Calculated properties

When $\mathrm{Ti_{Si}}$ in monoclinic BeSiAsP (Cc) is calculated with r²SCAN, against HSE06's band edges, the energy of the defect's acceptor level (E$_{VBM}$ = 0) is 1.37 eV and the ionisation energy of the defect's deepest level with respect to the closer band edge is 0.34 eV.
When monoclinic Cu$_{2}$ZnSiTe$_{2}$S$_{2}$ (C2) is calculated with r²SCAN+rVV10, the total magnetic moment per atom is 0.00 μB/atom.
When rhombohedral ordered Sr$_{0.8}$Ca$_{0.2}$O (R$\bar{3}$m) is calculated with hybrid DFT (HSE06), the calculated direct band gap is 4.97 eV and the calculated band gap with SOC is 4.80 eV.
When Ag18Bi5IrSe18 (P1) is calculated with r²SCAN+rVV10, the calculated density is 7.79 g/cc, the formation energy with respect to competing phases is 86 meV atom⁻¹ and the atomization energy per atom is 3.15 eV per atom.
When Ca2Ir (I4/mcm) is calculated with DFT (r2SCAN), the total magnetic moment per atom is 0.00 μB/atom.
When trigonal Ta$_{3}$MnFe$_{8}$ (P3m1) is calculated with DFT (r2SCAN), the atomic volume is 13.2 Å3/atom.
We ran hybrid DFT (HSE06) on orthorhombic Pr$_{2}$(CN$_{2}$)NBr (Cmmm) (remark: 4f levels left out) and found that its calculated direct band gap is 3.21 eV and its calculated band gap with SOC is 2.43 eV.
When orthorhombic VRhAs (Pnma) is calculated with DFT (r2SCAN), the shear modulus μ is 87 GPa and the modulus of elasticity in tension is 223 GPa.
When monoclinic ordered TlZr$_{0.125}$Ti$_{0.875}$WO$_{5}$F (Cm) is calculated with r²SCANh, the calculated band-gap energy is 4.21 eV.
We ran DFT-PBEsol on a (131)-oriented surface of orthorhombic TbNiGe$_{2}$ (Cmcm) (without spin polarization) and found that its E$_{surf}$ is 1.19 J m⁻².
When Cs2SeS (Imm2) is calculated with r²SCAN+rVV10, the atomic volume is 44.4 Å3/atom.
We ran DFT (r2SCAN) on the (11-21) surface of Fe7Co2 (P-3m1) and found that its E$_{surf}$ is 2.79 J m⁻².
We ran DFT (r2SCAN) on hexagonal TbPdSn (P$\bar{6}$2m) and found that its E$_{form}$ is -1.00 eV per atom.
When jeppeite (K$_{2}$Ti$_{6}$O$_{13}$) is calculated with hybrid DFT (HSE06), the total magnetic moment per atom is 0.00 μB/atom.
We ran the study of adsorption in HSE06 (starting from r²SCAN's structures) on a (0001)-oriented surface of alpha-Zr (P6$_{3}$/mmc) and found that its HSE06 adsorption energy of CO is -3.592 eV.
We ran DFT (r2SCAN) on rhombohedral Sc$_{4}$TaN$_{5}$ (R$\bar{3}$m) and found that its shear modulus μ is 168 GPa and its modulus of elasticity in tension is 408 GPa.
We ran DFT (r2SCAN) on Sc2Mg2Ti (I4/mmm) and found that its E$_{form}$ is -0.02 eV per atom.
When orthorhombic Pd$_{6}$Se (Pnma) is calculated with DFT (r2SCAN), the calculated density is 10.68 g/cc, the formation energy with respect to competing phases is 81 meV atom⁻¹, the atomization energy per atom is 3.92 eV per atom and the density of states at the Fermi level is 0.67 per eV per atom.
When a (001)-oriented surface of monoclinic Sc$_{4}$ZrO (C2/c) is calculated with r²SCAN+rVV10, the E$_{surf}$ is 1.60 J m⁻².
We ran DFT (r2SCAN) on monoclinic ZrNbO$_{4}$ (C2/m) and found that its shear modulus μ is 50 GPa and its modulus of elasticity in tension is 137 GPa.
When monoclinic Sr$_{3}$B$_{2}$S$_{6}$ (C2/c) is calculated with DFT (r2SCAN), the total magnetic moment per atom is 0.00 μB/atom.
When V2B3 (Cmcm) (compare: mixture) is calculated with BEEF-vdW, the E$_{f}$ (BEEF-vdW) is -0.799 eV per atom, the BEEF-vdW ensemble spread in E$_{form}$ is 0.106 eV per atom, the ensemble spread of the energy of decomposition into competing phases is 2 meV atom⁻¹ and the fraction of ensemble samples in which its formation from the competing phases is energetically favourable is 32 %. Measurements on it find a formation enthalpy of -345.18 kJ/mol (298 K).
We ran r²SCAN+rVV10 on monoclinic AgCuGa$_{2}$Te$_{2}$Se$_{2}$ (C2) and found that its shear modulus μ is 22 GPa and its modulus of elasticity in tension is 59 GPa.
When orthorhombic ordered Mg$_{0.8}$Zn$_{0.2}$Se (Cmc2$_{1}$) is calculated with DFT (r2SCAN), the calculated band-gap energy is 3.03 eV.